Task: estimate the r2SCAN+rVV10//rev-vdW-DF2 result for the surface reaction H2(ads) + F(ads) → HF(ads) + H(ads) on Mo(110) bearing 10.7 preadsorbed F per nm² (1.12 nm² cell) (remark: the same calculation in rev-vdW-DF2 missed its lab check on clean surfaces' barriers; an adsorbed state may be short-lived; the layer has a lower arrangement that the search missed).
Answer: reverse reaction barrier with respect to separately adsorbed products 0.69 eV

Task: estimate the RPBE//rev-vdW-DF2 result for the reaction chd* → cyclo[CH2CHCHCHCHCH]* + H* on Ru(0001) precovered with 9.8 O per nm² (1.02 nm² cell, chd: 1,3-cyclohexadiene) (remark: an adsorbed state may be short-lived).
Answer: reverse reaction barrier with respect to separately adsorbed products 0.57 eV

Task: estimate the optB88-vdW//rev-vdW-DF2 result for the reaction BH3* + Cl* → BH2* + HCl* on Rh(111) precovered with 4.0 Cl per nm² (1.01 nm² cell) (remark: the same calculation in rev-vdW-DF2 missed its lab check on clean surfaces' barriers; an adsorbed state may be short-lived; only an estimate, as no saddle converged; the top lies below the separated reactants or products).
Answer: reverse reaction barrier with respect to separately adsorbed products -0.03 eV